Pd3In [P63/mmc], (0001) surface, 6.8 Å film by MACE-MPA-0 (machine-learned potential) => surface energy 1.2 J/m²
rhombohedral YSc$_{3}$Ni$_{4}$ [R$\bar{3}$m, No. 166], (10$\bar{1}$0) surface, 3.8-Å-thick slab by HSE06 (remark: doubtful: it includes the strain energy of another functional's geometry) => surface energy 1.4 J/m²
tetragonal CeCuOS [P4/nmm, No. 129], (100) surface, 7.7-Å-thick slab by PBEsol => surface energy 0.9 J/m²
tetragonal Al$_{5}$P$_{4}$Sb [I$\bar{4}$, No. 82], (100) surface, 4.4-Å-thick slab by r2SCAN+rVV10 (remark: doubtful: it includes the strain energy of another functional's geometry) => surface energy 1.3 J/m²
tetragonal Nb$_{4}$WSi$_{3}$ [I4/mcm, No. 140], (101) surface, 4.5-Å-thick slab by r2SCAN => surface energy 2.4 J/m²
rhombohedral ScO [R$\bar{3}$m, No. 166], (11$\bar{2}$0) surface, 13.1-Å-thick slab by MACE-MPA-0 (machine-learned potential) => surface energy 0.7 J/m²
LuCuIn [P-62m], (10-10) surface, 12.6 Å film by r2SCAN => surface energy 1.5 J/m²
triclinic Ti$_{2}$TaNb$_{3}$ [P$\bar{1}$, No. 2], (010) surface, 5.3-Å-thick slab by SOGGA (remark: doubtful: it includes the strain energy of another functional's geometry) => surface energy 2.6 J/m²
tetragonal Nb$_{2}$TiMoC$_{4}$ [I$\bar{4}$m2, No. 119], (100) surface, 11.0-Å-thick slab by SOGGA (remark: doubtful: it includes the strain energy of another functional's geometry) => surface energy 1.7 J/m²
rhombohedral Au$_{2}$SnSb [R$\bar{3}$m, No. 166], (11$\bar{2}$0) surface, 14.2-Å-thick slab by SOGGA (remark: doubtful: it includes the strain energy of another functional's geometry) => surface energy 0.8 J/m²
rhombohedral Ti$_{2}$Pd$_{2}$Sn [R$\bar{3}$m, No. 166], (10$\bar{1}$1) surface, 11.1-Å-thick slab by MS0 (remark: doubtful: it includes the strain energy of another functional's geometry) => surface energy 1.8 J/m²
PtAgCu2 [R-3m], (11-20) surface, 4.1 Å film by PBEsol => surface energy 1.8 J/m²
monoclinic ScAlO$_{3}$ [P2$_{1}$/m, No. 11], (010) surface, 11.3-Å-thick slab by r2SCAN+rVV10 => surface energy 1.8 J/m²
Hf2ZrC2N [P3m1], (11-20) surface, 9.8 Å film by LDA (remark: doubtful: it includes the strain energy of another functional's geometry) => surface energy 3.9 J/m²
tetragonal Y$_{2}$Pd$_{2}$In [P4/mbm, No. 127], (100) surface, 3.8-Å-thick slab by r2SCAN+SOC => surface energy 1.4 J/m²
rhombohedral Sb$_{3}$Te$_{2}$ [R$\bar{3}$m, No. 166], (11$\bar{2}$0) surface, 10.5-Å-thick slab by HSE06 (remark: doubtful: it includes the strain energy of another functional's geometry) => surface energy 0.4 J/m²
Ca4Al2N [I41/amd], (110) surface, 8.5 Å film by PBEsol => surface energy 1.0 J/m²
tetragonal SrRhGa$_{3}$ [I4mm, No. 107], (100) surface, 13.0-Å-thick slab by WC (remark: doubtful: it includes the strain energy of another functional's geometry) => surface energy 1.0 J/m²
tetragonal V$_{3}$Ga$_{2}$ [P4/mbm, No. 127], (100) surface, 6.5-Å-thick slab by PET-OMat-S (machine-learned potential) => surface energy 2.3 J/m²
tetragonal Pd$_{2}$Ge [I4/mmm, No. 139], (101) surface, 13.3-Å-thick slab by PBEsol => surface energy 1.0 J/m²
tetragonal LaPtAlSi$_{2}$ [I4mm, No. 107], (100) surface, 6.5-Å-thick slab by PET-OMAD-S (machine-learned potential) => surface energy 1.0 J/m²
hexagonal IrPd$_{5}$ [P$\bar{6}$m2, No. 187], (11$\bar{2}$0) surface, 5.5-Å-thick slab by r2SCAN+SOC (remark: doubtful: it includes the strain energy of another functional's geometry) => surface energy 1.9 J/m²
cubic BaSrSi [F$\bar{4}$3m, No. 216], (110) surface, 5.5-Å-thick slab by MS-B86bl (remark: doubtful: it includes the strain energy of another functional's geometry) => surface energy 0.4 J/m²
tetragonal Ni$_{4}$Cu$_{3}$ [I4/mmm, No. 139], (100) surface, 3.7-Å-thick slab by HSE12s (remark: doubtful: it includes the strain energy of another functional's geometry) => surface energy 1.0 J/m²